compound	case	functional	remark	lowest principal value of the saddle's elastic dipole less the ground state's orientation average (positive if it expands the crystal) [eV]	middle principal value of the saddle's elastic dipole less the ground state's orientation average (positive if it expands the crystal) [eV]	highest principal value of the saddle's elastic dipole less the ground state's orientation average (positive if it expands the crystal) [eV]
monoclinic HfO2	Co_{i} migration, path: the lowest for long-range travel along one line, charge +2	HSE	a change of spin could lower the barrier; a rival form or path lies close; the supercell may bias an open shell's anisotropy; not checked against measurements	0.6	9.0	17.2
3C-SiC	As_{i} migration, path: the lowest for long-range travel, charge +1	HSE	a change of spin could lower the barrier; a rival form or path lies close; not checked against measurements	-21.4	-16.8	11.4